- Mg3HgSe4 (P-43m), at 300 K: r2SCAN+rVV10 frequency below which heat is carried in 100 nm grains (50%) 67 cm-1, frequency below which heat is carried in 100 nm grains (90%) 109 cm-1